Calculated properties

[HSE06 ΔSCF on r²SCAN geometries] gallium phosphide, S(P), charge +1, atom: P with 4 Ga at 2.34 to 2.38 Å, 3.9 Å from the defect (remark: such values missed their lab check, which had only other elements; one k-point can split like atoms by about 0.3 eV): P 2p core-level shift relative to the perfect crystal = 0.34 eV